Computed values

With PBE, we obtain for Na2AgAl3O6 (space group C2/m, #12) (remark: doubtful: it includes the strain energy of another functional's geometry) an energy of mixing ΔE_mix (reference states: NaAlO2 and AgAlO2, both in space group R-3m) of 28.96 meV per atom.